{"formula": "MoCrN2", "sg": "No. 164", "xc": "r2SCAN", "remark": "doubtful", "mean density of states in a window of roughly ±0.4 eV centred on EF [states/eV per atom]": 0.649}
{"formula": "SnZn2SiO6", "sg": "No. 146", "xc": "PBEsol", "lattice constant a [Å]": 5.076, "lattice parameter c [Å]": 13.27, "mass density [g/cm3]": 6.284, "mean distance to the closest neighbouring atom [Å]": 1.867, "mean Zn–neighbor distance (3 nearest neighbors) [Å]": 1.973}
{"formula": "TaS2", "case": "sheet", "xc": "PET-OMat-S (machine-learned potential)", "remark": "doubtful: it includes the strain energy of another functional's geometry", "E_form [eV atom⁻¹]": -1.0}
{"formula": "ZnSnTe2", "case": "sheet, two layers, turned 180°, Te over a hollow", "xc": "PBEsol+D3", "calculated Eg^dir [eV]": 0.818}